Ni$_3$Al$_4$ (space group C2/m), +1% strain along [010], no Poisson relaxation; GGA-PBEsol; density of states within about 0.2 eV of the Fermi energy: 0.499 states/eV per atom
Ti$_3$MoRuCo (space group P4mm), biaxial ε$_∥$ = +0.5%, (001) plane; GGA-PBE; density of states within about 0.2 eV of the Fermi energy: 0.776 states/eV per atom; spin polarization near E$_F$: -6.57 %; largest single-site spin moment (m$_{max}$): 0.557 μ_B; ΔE vs. the undeformed cell: 0.680 meV atom⁻¹; avg. in-plane stress (+ = tension): 1.787 GPa
Cr$_2$Pt$_2$SnSb (space group R3m); SCAN (remark: not the ground state); density of states within about 0.2 eV of the Fermi energy: 0.809 states/eV per atom; spin polarization near E$_F$: 36.00 %; largest single-site spin moment (m$_{max}$): 3.469 μ_B
Al$_4$ISe$_2$S (space group Cm); GGA-PBE; density of states within about 0.2 eV of the Fermi energy: 0.210 states/eV per atom
AlBNAs (space group P3m1); GGA-PBE; density of states within about 0.2 eV of the Fermi energy: 0.145 states/eV per atom
TiHfSi$_2$ (space group Pmmm); PW91; density of states within about 0.2 eV of the Fermi energy: 0.520 states/eV per atom; Fermi-surface average of v$_F$: 4.456 10⁵ m/s
NaSb (space group Fm-3m); MS2; density of states within about 0.2 eV of the Fermi energy: 1.093 states/eV per atom; Fermi-surface average of v$_F$: 5.135 10⁵ m/s
SnMoSe$_4$ (space group P$\bar{6}$m2); r2SCAN+rVV10; density of states within about 0.2 eV of the Fermi energy: 0.170 states/eV per atom
Ag (space group R$\bar{3}$m); LDA; density of states within about 0.2 eV of the Fermi energy: 0.274 states/eV per atom; Fermi-surface average of v$_F$: 13.20 10⁵ m/s
Ti$_2$CN (space group R$\bar{3}$m); GGA-PBE; density of states within about 0.2 eV of the Fermi energy: 0.340 states/eV per atom; Fermi-surface average of v$_F$: 5.853 10⁵ m/s; direction-averaged ω$_p$: 6.132 eV; ab-plane unscreened plasma frequency: 6.212 eV; Drude ħω_p (c-axis component): 5.968 eV; direction-averaged resistivity scaling figure of merit (ρ$_{0λ}$): 8.557 10⁻¹⁶ Ω m²
RuCoSi$_4$ (space group P4/mmm); GGA-PBE; density of states within about 0.2 eV of the Fermi energy: 0.440 states/eV per atom; VRH shear modulus G: 56.39 GPa; E$_{Hill}$: 152.3 GPa; elastic constant C$_{11}$: 229.7 GPa; elastic constant C$_{12}$: 110.8 GPa; elastic constant C$_{13}$: 159.3 GPa
NbAlN2 (space group P3m1); WC; density of states within about 0.2 eV of the Fermi energy: 0.440 states/eV per atom; Fermi-surface average of v$_F$: 3.080 10⁵ m/s
TeMoO$_6$, nanosheet; GGA-PBE; density of states within about 0.2 eV of the Fermi energy: 0.216 states/eV per atom
HfCoSi$_2$ (space group Pmmm); GGA-PBEsol; density of states within about 0.2 eV of the Fermi energy: 0.558 states/eV per atom; Fermi-surface average of v$_F$: 4.245 10⁵ m/s
ReWS$_3$Se (space group P3m1); LDA; density of states within about 0.2 eV of the Fermi energy: 0.404 states/eV per atom
In$_5$Sb$_4$As (space group R3m), under uniaxial strain of -1.5% in the [0001] direction; LDA; density of states within about 0.2 eV of the Fermi energy: 0.039 states/eV per atom